{"formula": "a-SiO2 with 4.1 OH/nm²", "case": "etch step (*O)3Si(OH) + HF(g) + HF(g) → (*O)2SiF(OH) + *OH + HF(g) (HF breaking the Si-O back bond, with a second HF as the proton's relay), reactant-state bonds at one Si centre: r(Si–O) = 1.60/1.63/1.64/1.64 Å, cell area = 1.45 nm²", "xc": "r2SCAN+rVV10", "remark": "one patch of a glass that a learned potential made; one site of one small amorphous model; the surface is metastable, as it has a lower form", "Bader charge of the reacting Si atom at the transition state [e]": 3.33, "Bader charge of the reacting O atom at the transition state [e]": -1.58}